DFT results

With transition-state theory on r²SCAN+rVV10, we obtain for the reaction O-H* + Ru(C6H6)(chd) → O-Ru(C6H6)(chd·H)* (Ru(C6H6)(chd) = (benzene)(1,3-cyclohexadiene)ruthenium) at a full inhibitor layer of bis(dimethylamino)dimethylsilane (bound by SiMe2(NMe2)2 + H* → SiC4H12N* + C2H7N; 2.1 per nm²) on amorphous SiO2 with 4.1 OH per nm² (1.45 nm² cell, gas at 10 Pa) (remark: not checked against measurements; one patch of a glass that a learned potential made; the product can fall back, so it assumes a further step that takes 1 s; the slab has a lower form; with estimated vibrations) a log10 of the net rate per site in s⁻¹ at 150 °C, ignoring competing reactions of -23.9, a log10 of the net rate per site in s⁻¹ at 250 °C, ignoring competing reactions of -22.3 and a log10 of the net rate per site in s⁻¹ at 350 °C, ignoring competing reactions of -21.1.